Calculations on the gas-phase dissociative electron attachment e⁻ + InH3(CO) → InH2(CO)⁻ + H with ωB97M-V//ωB97X-D3(BJ) (remark: not checked against measurements) yield a thermodynamic energy threshold E_thr at 0 K of 1.72 eV.
Calculations on a C atom (bonded to 3 H and N; one of 6 alike) of intact adsorbed SiH(NMe2)3 on adsorbate-free Cu (111) facet (coverage 1.14 per nm²) with PBEsol ΔSCF on r2SCAN+rVV10 geometries (remark: not checked against measurements) yield an EB(C 1s) + Φ(adsorbate-free surface) − EB(C 1s, C bonded to 3 H and N in gas-phase SiH(NMe2)3) of -0.67 eV.
Calculations on the [MoO2(C3H4O3)(OH)(H2O)]⁻ anion in water (octahedral, singlet, ligand bound by 1 alcohol O and 1 carboxyl O; ligand, in any protonation state: L-lactate) with ωB97M-V/SMD//B3LYP-D4 with 12 explicit outer waters yield a net IAO charge on the outer-sphere waters of -0.16 e.
With HSE06, we obtain for an O vacancy (charge +1; the missing O was bonded to 1 Ga and 2 Zn; nearest metals Ga at 1.8 Å, Zn at 2.0 Å, Zn at 2.2 Å, In at 2.9 Å and Ga at 3.4 Å) in amorphous 5:1:3 indium-gallium-zinc oxide (remark: not checked against measurements; a learned potential made the glass) an energy relative to the average of the states with one more and one fewer electron (positive means this form is never stable) of 0.95 eV.